Computed values

A Sb-for-N substitution (SbN) in w-AlN (charge +2, spin 1, about Cs symmetry, nucleus: Al with 3 N at 1.83 to 1.86 Å and 1 Sb at 2.48 Å, 2.48 Å from the atom with the most spin, mean of 2 alike) was studied in r2SCAN on HSE06 geometries, where its ²⁷Al nuclear quadrupole coupling constant (NQCC) equals 16.0 MHz and its Voronoi spin population of the atom equals 0.094 electrons. A defect pair of a Zr-for-Al substitution and a Mg-for-Al substitution (ZrAl–MgAl) in α-Al2O3 (charge +1, spin 1/2, about C1 symmetry, nucleus: Al with 6 O at 1.85 to 1.96 Å, 1.94 Å from the atom with the most spin) was studied in r2SCAN on HSE06 geometries, where its ²⁷Al nuclear quadrupole coupling constant (NQCC) equals 3.48 MHz and its Voronoi spin population of the atom equals -0.004 electrons.